Simulation summary

Calculations on Bi2Sb2Po3Se3 in R3m with r2SCAN+rVV10 yield a Bi 6s electron count per atom (filled states) of 2.0, a Bi 6s-band center vs. VBM (occupied states) of -10.72 eV, a Bi 6p electron count per atom (filled states) of 2.5, a Sb 5s electron count per atom (filled states) of 1.9, a Sb 5s-band center vs. VBM (occupied states) of -8.70 eV and a Sb 5p electron count per atom (filled states) of 2.7.

Calculations on triclinic In(NH3)3Cl3 in P-1, No. 2 with r2SCAN+rVV10 yield a H 1s electron count per atom (filled states) of 0.4, a H 1s-band center vs. VBM (occupied states) of -6.03 eV, a Cl 3p electron count per atom (filled states) of 5.6 and a Cl 3p-band center vs. VBM (occupied states) of -0.85 eV.

Calculations on rhombohedral La2Mg15In2 in R-3m, No. 166 with r²SCAN yield a La 5d electron count per atom (filled states) of 3.0, an E_F-referenced center of mass of the occupied La 5d partial DOS of -1.41 eV, a La 4f electron count per atom (filled states) of 0.1, an E_F-referenced center of mass of the occupied La 4f partial DOS of -0.90 eV, an In 5s electron count per atom (filled states) of 1.5 and an E_F-referenced center of mass of the occupied In 5s partial DOS of -5.69 eV.

Calculations on tetragonal CrFe8 in I4/mmm, No. 139 with r²SCAN yield a Cr 3d electron count per atom (filled states) of 5.0, an E_F-referenced center of mass of the occupied Cr 3d partial DOS of -3.13 eV, a Fe 3d electron count per atom (filled states) of 6.8 and an E_F-referenced center of mass of the occupied Fe 3d partial DOS of -2.56 eV.

Calculations on C7H5LaO7S in P-1 with r2SCAN+rVV10 yield a C 2p electron count per atom (filled states) of 2.6, a C 2p-band center vs. VBM (occupied states) of -5.06 eV, an O 2p electron count per atom (filled states) of 4.8, an O 2p-band center vs. VBM (occupied states) of -3.95 eV, a S 3p electron count per atom (filled states) of 1.4 and a S 3p-band center vs. VBM (occupied states) of -7.51 eV.

Calculations on orthorhombic YVSb3 in Pbcm, No. 57 with r²SCAN yield an Y 4d electron count per atom (filled states) of 2.1, an E_F-referenced center of mass of the occupied Y 4d partial DOS of -2.82 eV, a V 3d electron count per atom (filled states) of 4.0, an E_F-referenced center of mass of the occupied V 3d partial DOS of -1.49 eV, a Sb 5s electron count per atom (filled states) of 1.6 and an E_F-referenced center of mass of the occupied Sb 5s partial DOS of -9.52 eV.

With r²SCAN, we obtain for hexagonal Y2Fe3Al in P6_3/mmc, No. 194 an Y 4d electron count per atom (filled states) of 2.3, an E_F-referenced center of mass of the occupied Y 4d partial DOS of -1.71 eV, a Fe 3d electron count per atom (filled states) of 6.7, an E_F-referenced center of mass of the occupied Fe 3d partial DOS of -2.16 eV, an Al 3p electron count per atom (filled states) of 2.6 and an E_F-referenced center of mass of the occupied Al 3p partial DOS of -2.28 eV.

Calculations on K5PuO5 in C2/c with r2SCAN+U yield an O 2p electron count per atom (filled states) of 4.9 and an O 2p-band center vs. VBM (occupied states) of -2.06 eV.

Calculations on Ba2FeN2 in C2/m with r²SCAN yield a Ba 5p electron count per atom (filled states) of 5.9, a Ba 5p-band center vs. VBM (occupied states) of -13.40 eV, a Fe 3d electron count per atom (filled states) of 6.4, a Fe 3d-band center vs. VBM (occupied states) of -2.81 eV, a N 2p electron count per atom (filled states) of 4.5 and a N 2p-band center vs. VBM (occupied states) of -2.76 eV.

Calculations on orthorhombic Sc11Cu4Al9 in Cmmm, No. 65 with r²SCAN yield a Sc 3d electron count per atom (filled states) of 1.9, an E_F-referenced center of mass of the occupied Sc 3d partial DOS of -1.82 eV, a Cu 3d electron count per atom (filled states) of 9.6, an E_F-referenced center of mass of the occupied Cu 3d partial DOS of -3.80 eV, an Al 3p electron count per atom (filled states) of 2.5 and an E_F-referenced center of mass of the occupied Al 3p partial DOS of -2.52 eV.

Calculations on tetragonal Rb4PdSbCl12 in P4/mmm, No. 123 with r2SCAN+rVV10 yield a Sb 5p electron count per atom (filled states) of 2.1, a Cl 3p electron count per atom (filled states) of 5.5 and an E_F-referenced center of mass of the occupied Cl 3p partial DOS of -3.12 eV.

Calculations on KCd4Sb3 in R-3m with r2SCAN+rVV10 yield a K 3p electron count per atom (filled states) of 6.0, an E_F-referenced center of mass of the occupied K 3p partial DOS of -14.76 eV, a Cd 4d electron count per atom (filled states) of 10, an E_F-referenced center of mass of the occupied Cd 4d partial DOS of -9.26 eV, a Sb 5s electron count per atom (filled states) of 1.8 and an E_F-referenced center of mass of the occupied Sb 5s partial DOS of -9.39 eV.